HISS predicts that the ordered Mg0.4Zn0.6S(100) surface (space group I-4m2) (t_film = 7.7 Å) has an electron affinity of 3.00 eV.
PET-OMAD-S (machine-learned potential) gives ScAg5O9 (space group P1) (middle pair) an interaction energy of the pair (negative for attraction) of -0.125 eV.
DFT-HSE06 predicts that the KAg3Te2(110) surface (space group C2/m) (t_film = 8.6 Å) has an ionization potential of 4.45 eV.
LAK predicts that a palladium substitutional on magnesium in magnesium aluminium oxide (space group I41/amd) (1/4 substitution) has a net spin moment of the cell of 2 μB and a largest spin moment on one atom of 1.303 μB.
HSE06+D3(BJ) predicts that a neutral interstitial oxygen atom in germanium carbide (space group P2/m) (32-site supercell) has a calculated widest gap near the Fermi level of 0.636 eV and a calculated gap between filled and empty levels of 0.636 eV.
DFT-HSE06 gives the (11-20) surface of FeCo5Pd2 (space group P3m1) (5.1 Å film) a calculated band gap of 0.00 eV.
DFT-HSE06 predicts that Ca2SnSiO6 (space group C2/m) has a formation energy of -2.49 eV/atom.
DFT-PBEsol gives the elemental selenium(001) surface (space group Cmcm) (t_film = 11.3 Å) a surface energy of 0.19 J/m2. As measured, Se (P3121) has a mean surface energy of 0.291 J/m² (sessile drop).
BLYP gives SrAg2GaSn (space group Imm2) a density of states within about 0.2 eV of the Fermi level of 0.479 states/eV per atom.
DFT-HSE06 predicts that Au substituting for Zr in Al4Zr2C5 (space group R-3m) (1 in 8) (remark: doubtful: it includes the strain energy of another functional's geometry) has a substitution energy of 7.62 eV.
DFT-PBEsol gives Fe3Ge (space group Pm-3m) a magnetic moment of 1.57 μB/atom. Experimentally, it has a saturation moment per atom of 1.65 μB (cubic L1_2 (ε1), 0 K).
vdW-DF gives the MgLaCuZn(110) surface (space group F-43m) (t_film = 7.3 Å) (remark: doubtful: it includes the strain energy of another functional's geometry) a surface energy of 1.05 J/m2.